Computed values

Task: estimate the DD-r2SCANH with spin-orbit coupling result for MgZnTeSe (R3m).
Answer: calculated band-gap energy 2.34 eV

Task: estimate the DFT-HSE06 result for AgHg2BSe4 (I-4).
Answer: calculated band-gap energy 0.67 eV

Q: What does DFT-r2SCAN give for WO3 (P6mm)?
A: The calculated band-gap energy is 2.80 eV.
Measurements on WO3 (P21/c) find a band gap of 2.7 eV (indirect).

Q: What does DFT-r2SCAN give for rhombohedral KSbP2O8 (R-3, No. 148)?
A: The calculated band-gap energy is 4.08 eV.

Q: What does r2SCAN+rVV10 give for hexagonal TlGeTa2Te2 (P63/mmc, No. 194)?
A: The calculated band-gap energy is 0.00 eV.

Task: estimate the DFT-HSE06 result for monoclinic Sr8O9 (C2/c, No. 15).
Answer: calculated band-gap energy 4.89 eV

Q: What does G0W0 with spin-orbit coupling give for orthorhombic RuSiAsP (Pnma, No. 62)?
A: The calculated band-gap energy is 0.97 eV.

Task: estimate the DFT-HSE06 result for rhombohedral C51S (R3, No. 146).
Answer: calculated band-gap energy 0.65 eV

Task: estimate the DFT-r2SCAN result for orthorhombic TiBaO3 (Pnma, No. 62).
Answer: calculated band-gap energy 3.28 eV
When TiBaO3 (P4mm) is measured, the band gap is 3.25 eV.

Task: estimate the DFT-HSE06 result for Ge-I.
Answer: calculated band-gap energy 0.80 eV

Task: estimate the DFT-HSE06 result for Sr3VO4N (P21/c).
Answer: calculated band-gap energy 4.24 eV

Task: estimate the DFT-HSE06 result for CdTeI6 (R3).
Answer: calculated band-gap energy 2.48 eV

Q: What does DFT-r2SCAN give for tetragonal GaMgCuSrSe4 (I-4, No. 82)?
A: The calculated band-gap energy is 1.18 eV.

Task: estimate the r2SCAN+rVV10 result for SrLaInS4 (Pmc21).
Answer: calculated band-gap energy 2.10 eV

Task: estimate the DFT-HSE06 result for rhombohedral Ga7Se10 (R32, No. 155).
Answer: calculated band-gap energy 2.56 eV

Q: What does r2SCAN+rVV10 give for rhombohedral Mg4TeSe3 (R-3m, No. 166)?
A: The calculated band-gap energy is 0.90 eV.